Simulation summary

reduced-density amorphous InGaZnO4 (ρ = 4.75 g cm⁻³), In atom (with a share of the trapped electrons; neighbours O at 2.03, 2.11 and 2.18 Å; nearest metal In at 2.72 Å; 3.72 Å from the defect) at interstitial H (charge -1; as a hydroxyl; nearest metals Zn at 2.6 Å, Zn at 2.6 Å, In at 2.7 Å, Ga at 2.8 Å and Ga at 3.1 Å) | HSE06 ΔSCF on r2SCAN geometries (remark: not checked against measurements; a learned potential made the glass; metals trap two of the electrons, and in HSE06 such forms are almost never as stable as charge +1; without the cell's charged background, about 0.2 eV higher per unit of positive charge) | core-electron binding energy shift ΔCEBE of In 3d from the In mean in the defect-free film -0.25 eV
gas-phase protolysis Ru(EtCp)2 + CH3OH → Ru(CH3O)(EtCp) + EtCpH, EtCpH: 1-ethylcyclopentadiene | transition-state theory with Eckart tunneling on ωB97M-V//ωB97X-D3(BJ) (remark: this method missed its lab check on rates) | log₁₀ reaction probability per collision (100 °C, high-pressure limit) -33.9 | log₁₀ reaction probability per collision (200 °C, high-pressure limit) -27.2 | log₁₀ reaction probability per collision (300 °C, high-pressure limit) -23.3 | log₁₀ reaction probability per collision (400 °C, high-pressure limit) -20.6
charge-compensated Ta-doped monoclinic ZrO2 (P21/c) with Ta on 12.5% of the metal sites and metal vacancies on 3.12% of the metal sites, cell and ions relaxed to zero stress, single Zr27Ta4O64 SQS cell | r2SCAN+rVV10 | mean atomic charge of Ta from Bader analysis 3.00 e | mean atomic charge of Zr from Bader analysis 2.68 e | mean atomic charge of O from Bader analysis -1.32 e
α-cristobalite SiO2 (101) with silanol number αOH = 4.9 nm⁻² (single silanols), surface O atom (bonded to Si, and to Ru of the adsorbate; 0.3 Å below the adsorbate-free surface's top heavy atom) beside the adsorbed product of the step O-H* + Ru(EtCp)(dmpd) → O-Ru(dmpd)* + EtCpH (dmpd = 2,4-dimethylpentadienyl), surface coverage 0.61 nm⁻² | HSE06 ΔSCF on r2SCAN+rVV10 geometries (remark: its lab check passed, but had no case like this; the product may have lower forms) | O 1s core-electron binding energy (CEBE) from the adsorbate-free substrate's vacuum level on a scale anchored to one measured line 535.65 eV | O 1s chemical shift referenced to the substrate's own O 1s line -2.30 eV
amorphous-phase Ga2O3, Ga atom (bonded to 5 O; 3.95 Å from the defect) at interstitial H (charge +1; as a hydroxyl; nearest metals Ga at 2.4 Å, Ga at 2.4 Å, Ga at 2.7 Å, Ga at 2.7 Å and Ga at 2.7 Å) | r²SCAN (remark: such values missed their lab check; a learned potential made the glass) | ⁷¹Ga quadrupolar coupling constant C_Q 11.8 MHz | EFG tensor asymmetry 0.42
reaction vtms* → Si(CH3)2(CHCH2)* + CH3* on Cu(111), vtms: vinyltrimethylsilane, SiC5H12 | harmonic transition-state theory on optB88-vdW//rev-vdW-DF2 (remark: the same calculation in rev-vdW-DF2 missed its lab check on barriers) | log10(kf/s⁻¹) at 200 °C -4.2 | log10(kf/s⁻¹) at 300 °C -1.4 | log10(kf/s⁻¹) at 400 °C 0.6 | 300 °C reverse rate constant per site at unit coverages, log10(k/s⁻¹) 2.6 | log10 of the reaction probability per gas-surface collision at 300 °C -13.2
native oxide of molybdenum, modeled as amorphous MoO3 with 4.1 OH per nm², reaction O-H* + HfCp2Me2 → O-Hf(C5H5)2Me* + CH4 (HfCp2Me2 = bis(cyclopentadienyl)dimethylhafnium), 1.46 nm² supercell, gas pressure 10 Pa | transition-state theory on rev-vdW-DF2//r2SCAN+rVV10 (remark: this method missed its lab check on sticking probabilities; an upper limit; from a constrained structure, not a true saddle; one patch of a glass that a learned potential made; with estimated vibrations) | base-10 logarithm of the per-site net rate in s⁻¹ at 150 °C, assuming no competing reactions -2.3 | base-10 logarithm of the per-site net rate in s⁻¹ at 250 °C, assuming no competing reactions -2.2 | base-10 logarithm of the per-site net rate in s⁻¹ at 350 °C, assuming no competing reactions -2.2 | base-10 logarithm of the per-site net rate in s⁻¹ at 450 °C, assuming no competing reactions -2.1
CS → C + S (gas phase) | CCSD(T)//ωB97X-D3(BJ) (remark: not checked against measurements) | bond dissociation energy (BDE) at 0 K 7.24 eV
D022 Al3Nb (I4/mmm) | RPBE + Boltzmann transport with electron-phonon scattering (remark: the same calculation in r2SCAN missed its lab check) | phonon-limited electrical resistivity along a at 295 K 27.6 μΩ-cm | ρc(295 K), phonon-limited 22.5 μΩ-cm | electron-phonon resistivity ρe-ph at 295 K (inverse of the orientationally averaged conductivity) 25.7 μΩ-cm | electron mean free path λ at 295 K, from the ρλ product and the phonon-limited resistivity 28.7 nm
monoclinic HfO2 (P21/c), vacancy of Hf, charge -1, spin 1/2, about C1 symmetry, nucleus: Hf with 7 O at 1.91 to 2.73 Å, 2.73 Å from the atom with the most spin | HSE (remark: the state is in doubt; the isotropic part lacks core polarization) | isotropic component of the ¹⁷⁷Hf hyperfine tensor -4.08 MHz | b(¹⁷⁷Hf) in A∥ = a + 2b -0.19 MHz
elementary step Si2H6_ad → 2 SiH3_ad on Rh(111) with a Cl precoverage of 4.0 × 10¹⁴ atoms/cm², cell cross-section 1.01 nm^2 | RPBE//rev-vdW-DF2 (remark: an adsorbed state may be short-lived; the path may rise further; only an estimate, as no saddle converged; further bonds break past the saddle) | Ea,rev (from separately adsorbed products) 2.76 eV
reaction TaH* → Ta* + H* on N-terminated ε-TaN(10-11) | harmonic transition-state theory on r2SCAN+rVV10//rev-vdW-DF2 (remark: the same calculation in rev-vdW-DF2 missed its lab check on barriers) | log10(kf/s⁻¹) at 200 °C 5.9 | log10(kf/s⁻¹) at 300 °C 7.2 | log10(kf/s⁻¹) at 400 °C 8.1 | 300 °C reverse rate constant per site at unit coverages, log10(k/s⁻¹) 9.0
Ir (Fm-3m), in shear on (111) along [1-10], other stresses relaxed | GGA-PBEsol (remark: the same calculation in r2SCAN missed its lab check; in r2SCAN an instability sets in before the peak) | ideal shear strength (first maximum of the true stress) 23.1 GPa
the reaction AlH(acac)* → AlH* + acac* on Mo(110), acac: acetylacetonate | rev-vdW-DF2 (remark: this method missed its lab check; DFT didn't follow the whole path) | forward activation barrier from the adsorbed reactant 0.76 eV
gaseous [Ge(NMe2)2]2 | PBE0-D3(BJ) | dipole moment μ 0.73 D | energy of the highest occupied molecular orbital -5.59 eV | calculated frontier orbital energy gap 5.26 eV | zero-point energy (ZPE) 868.2 kJ mol⁻¹ | molar entropy under standard conditions of pressure, 298 K 612 J/(mol K) | harmonic vibrational frequency of the most intense IR band 2966 1/cm
amorphous Si4O5N2, reaction Si-O + NH3 → Si-NH2 + H-O of one molecule with one Si-O bond, at one 1.62 Å bond picked as typical, with the attacked Si bonded to 3 O and 1 N, and the leaving O to 2 Si at an angle of 124° to the bond | rev-vdW-DF2 on r2SCAN+rVV10 geometries (remark: not checked against measurements; a learned potential made the glass) | initial-state energy (molecule next to the bond) referenced to the free gas and the bare glass -0.18 eV